NdV2O9I (space group Pbcm, No. 57) was studied in r2SCAN shifted to the HSE06 gap, where its zero-frequency electronic refractive index equals 2.09, its ion-clamped dielectric constant equals 4.36, its real refractive index (589 nm) equals 2.16, its birefringence in the long-wavelength limit equals 0.076, its 589 nm birefringence equals 0.078 and its Abbe number equals 22.
Within r2SCAN shifted to the HSE06 gap, Zn4Si2O7(OH)2·H2O (space group Imm2) is found to have a zero-frequency electronic refractive index of 1.59, an ion-clamped dielectric constant of 2.52, a real refractive index (589 nm) of 1.60, a birefringence in the long-wavelength limit of 0.024, a 589 nm birefringence of 0.024 and an Abbe number of 59. Experiment gives Zn4Si2O7(OH)2·H2O (Imm2) a refractive index of 1.62 (hemimorphite, at 589 nm) and a size of the birefringence of 0.022 (hemimorphite, single crystal, n_gamma minus n_alpha, natural mineral).
BeNH (space group P4/nmm) was studied in r2SCAN+rVV10 shifted to the HSE06 gap, where its zero-frequency electronic refractive index equals 1.77, its ion-clamped dielectric constant equals 3.14, its real refractive index (589 nm) equals 1.79, its birefringence in the long-wavelength limit equals 0.044, its 589 nm birefringence equals 0.050 and its Abbe number equals 57.
C16H12 (space group P21/c, No. 14) was studied in r2SCAN+rVV10 shifted to the HSE06 gap, where its zero-frequency electronic refractive index equals 1.94, its ion-clamped dielectric constant equals 3.75, its real refractive index (589 nm) equals 2.06, its birefringence in the long-wavelength limit equals 0.593, its 589 nm birefringence equals 0.805 and its direct absorption onset at α = 1 μm⁻¹ equals 3.51 eV.
Hf3Cu2Tl2Se8 (space group C2/m, No. 12) was studied in r2SCAN+rVV10 shifted to the HSE06 gap, where its zero-frequency electronic refractive index equals 3.09, its ion-clamped dielectric constant equals 9.53, its real refractive index (589 nm) equals 3.59, its birefringence in the long-wavelength limit equals 0.280, its 589 nm birefringence equals 0.540 and its direct absorption onset at α = 1 μm⁻¹ equals 1.43 eV.
cubic perovskite TcSrO3 was studied in r2SCAN shifted to the HSE06 gap, where its zero-frequency electronic refractive index equals 2.51, its ion-clamped dielectric constant equals 6.32, its real refractive index (589 nm) equals 2.74, its Abbe number equals 7.2, its direct absorption onset at α = 1 μm⁻¹ equals 3.23 eV and its theoretical absorption edge offset above Eg equals 0.36 eV.
C2H12Fe2N2O10P2 (space group P21/c, No. 14) was studied in r2SCAN+U+rVV10 shifted to the HSE06 gap, where its zero-frequency electronic refractive index equals 1.73, its ion-clamped dielectric constant equals 2.98, its real refractive index (589 nm) equals 1.76, its birefringence in the long-wavelength limit equals 0.055, its 589 nm birefringence equals 0.065 and its Abbe number equals 27.
Within r2SCAN shifted to the HSE06 gap, Cs2Be3S4 (space group Ibam) is found to have a zero-frequency electronic refractive index of 2.06, an ion-clamped dielectric constant of 4.26, a real refractive index (589 nm) of 2.12, a birefringence in the long-wavelength limit of 0.030, a 589 nm birefringence of 0.031 and an Abbe number of 29.
Within r2SCAN shifted to the HSE06 gap, CaLaMgAl2Si3O12(OH) (space group P21/m) is found to have a zero-frequency electronic refractive index of 1.69, an ion-clamped dielectric constant of 2.85, a real refractive index (589 nm) of 1.70, a birefringence in the long-wavelength limit of 0.018, a 589 nm birefringence of 0.019 and an Abbe number of 78.
Within r2SCAN shifted to the HSE06 gap, ThBaK2O4 (space group P2/m, No. 10) is found to have a zero-frequency electronic refractive index of 1.81, an ion-clamped dielectric constant of 3.29, a real refractive index (589 nm) of 1.85, a birefringence in the long-wavelength limit of 0.096, a 589 nm birefringence of 0.105 and an Abbe number of 36.
BiAgFr2Cl6 (space group Fm-3m, No. 225) was studied in r2SCAN+rVV10 shifted to the HSE06 gap, where its zero-frequency electronic refractive index equals 2.00, its ion-clamped dielectric constant equals 3.99, its real refractive index (589 nm) equals 2.09, its Abbe number equals 14, its direct absorption onset at α = 1 μm⁻¹ equals 3.84 eV and its theoretical absorption edge offset above Eg equals 1.06 eV.
Fr3H2Br (space group P-3m1, No. 164) was studied in r2SCAN+rVV10 shifted to the HSE06 gap, where its zero-frequency electronic refractive index equals 1.74, its ion-clamped dielectric constant equals 3.03, its real refractive index (589 nm) equals 1.79, its birefringence in the long-wavelength limit equals 0.010, its 589 nm birefringence equals 0.013 and its Abbe number equals 18.
Within r2SCAN+rVV10 shifted to the HSE06 gap, C6H17BClN (space group P21, No. 4) is found to have a zero-frequency electronic refractive index of 1.61, an ion-clamped dielectric constant of 2.59, a real refractive index (589 nm) of 1.62, a birefringence in the long-wavelength limit of 0.037, a 589 nm birefringence of 0.039 and an Abbe number of 68.
double perovskite PtZnLa2O6 was studied in r2SCAN shifted to the HSE06 gap, where its zero-frequency electronic refractive index equals 2.29, its ion-clamped dielectric constant equals 5.25, its real refractive index (589 nm) equals 2.37, its birefringence in the long-wavelength limit equals 0.025, its 589 nm birefringence equals 0.028 and its Abbe number equals 21.
Within r2SCAN shifted to the HSE06 gap, NbLiO3 (space group C2/m, No. 12) is found to have a zero-frequency electronic refractive index of 2.01, an ion-clamped dielectric constant of 4.06, a real refractive index (589 nm) of 2.06, a birefringence in the long-wavelength limit of 0.142, a 589 nm birefringence of 0.158 and an Abbe number of 30. When NbLiO3 (R3c) is measured, the refractive index is 2.2 (at 1060 nm, 298 K), the electronic permittivity is 4.5 (single crystal, at 1060 nm, square of refractive index at 1.06 um) and the size of the birefringence is 0.0898 (single crystal, at 650 nm).
Within r2SCAN shifted to the HSE06 gap, Pt2NaK3O6 (space group C2/m, No. 12) is found to have a zero-frequency electronic refractive index of 2.17, an ion-clamped dielectric constant of 4.71, a real refractive index (589 nm) of 2.27, a birefringence in the long-wavelength limit of 0.233, a 589 nm birefringence of 0.285 and an Abbe number of 14.